{"formula": "monoclinic SrMn₂F₆", "sg": "C2/m", "case": "(010) facet, 4.1 Å thick", "xc": "DFT-r2SCAN", "remark": "not the ground state", "CBM depth below vacuum [eV]": 2.28}
{"formula": "PtIn2", "sg": "Fm-3m", "case": "Cd substituting for Pt, 25% Cd", "xc": "DFT-r2SCAN", "unit cell dimension a [Å]": 6.503, "mean distance between the dopant and its 8 nearest neighbours [Å]": 2.908, "volume change per atom [%]": 4.364}